First-principles data

bare Cu(111) surface, reaction CCTBA → Co2(CO)5(C6H10)* + CO* (CCTBA = dicobalt hexacarbonyl tert-butylacetylene) at a full inhibitor layer of aniline (bound by aniline → C6H6N* + ½ H2; 5.4 per nm²), less one molecule per cell,, 1.48 nm² supercell by r2SCAN+rVV10 (remark: not checked against measurements; a product has no bond to the surface, and might desorb; a surface atom is drawn up, over an unknown barrier) → reaction energy (from the separated reactants to the adsorbed products) 1.22 eV
amorphous MoO3 with an OH density of 4.1 nm⁻², as a model of native Mo oxide, reaction MoCl5 → MoCl4* + Cl* at a full inhibitor layer of bis(dimethylamino)dimethylsilane (bound by SiMe2(NMe2)2 + H* → SiC4H12N* + C2H7N; 2.0 per nm²), 1.46 nm² supercell by optB88-vdW//r2SCAN+rVV10 (remark: not checked against measurements; a product has no bond to the surface, and might desorb; a surface atom is drawn up, over an unknown barrier; one patch of a glass that a learned potential made) → reaction energy (from the separated reactants to the adsorbed products) -1.58 eV
α-cristobalite SiO2(101) surface with 4.9 NH2 groups per nm², reaction N-H* + Hf(MeCp)2Me(OMe) → N-Hf(MeCp)2Me* + MeOH (Hf(MeCp)2Me(OMe) = methoxo(methyl)bis(methylcyclopentadienyl)hafnium), 1.63 nm² supercell by optB88-vdW//r2SCAN+rVV10 (remark: not checked against measurements; the gaseous product is hardly bound there; the slab has a lower form; the surface is metastable, as it has a lower form) → reaction energy (from the separated reactants to the adsorbed products) 0.09 eV
bare Co(0001) surface, reaction MoCl5 → MoCl4* + Cl* at a full inhibitor layer of ethanol (bound by EtOH → C2H5O* + ½ H2; 5.4 per nm²), 1.47 nm² supercell by rev-vdW-DF2//r2SCAN+rVV10 (remark: not checked against measurements; a product has no bond to the surface, and might desorb) → reaction energy (from the separated reactants to the adsorbed products) -1.36 eV